Simulation summary

formula; space group; functional; bulk modulus [GPa]
Y2SnSe4; R-3m; DFT-r2SCAN; 24
trititanium pentoxide (Ti₃O₅); C2/c, #15; r²SCAN+U; 140